amorphous Hf45Sr36Mg13Al6 oxide by r2SCAN (remark: a learned potential made the glass) → static relative permittivity ε<sub>r</sub> 13.6
amorphous Ta<sub>2</sub>O<sub>5</sub>–ZrO<sub>2</sub>–HfO<sub>2</sub> (22 mol% Ta<sub>2</sub>O<sub>5</sub>, 40.2 mol% ZrO<sub>2</sub>, 37.8 mol% HfO<sub>2</sub>) by r2SCAN (remark: a learned potential made the glass) → static relative permittivity ε<sub>r</sub> 19.2
amorphous Ta<sub>2</sub>O<sub>5</sub>-BaO-HfO<sub>2</sub> (molar ratio 73.9:13.9:12.2) by r2SCAN (remark: a learned potential made the glass) → static relative permittivity ε<sub>r</sub> 18.2
amorphous SiO<sub>2</sub>–Na<sub>2</sub>O–ZrO<sub>2</sub>–TiO<sub>2</sub> (60.9 mol% SiO<sub>2</sub>, 14.9 mol% Na<sub>2</sub>O, 13.8 mol% ZrO<sub>2</sub>, 10.3 mol% TiO<sub>2</sub>) by r2SCAN (remark: a learned potential made the glass) → static relative permittivity ε<sub>r</sub> 7.57